First-principles data

DFT-r2SCAN gives LiMgPdAl (space group F-43m) a ΔH_f of -0.57 eV per atom.